r2SCAN meta-GGA gives an O atom (bonded to 2 In, 1 Ga and 1 Zn at 1.98 to 2.16 Å) in amorphous InGaZnO4 (cooled at 3 K/ps) (defect-free, quenched sample 1) (remark: such values missed their lab check; a learned potential made the glass) a C_Q (e²qQ/h) of ¹⁷O of 1.27 MHz and a quadrupolar asymmetry parameter η_Q of 0.75.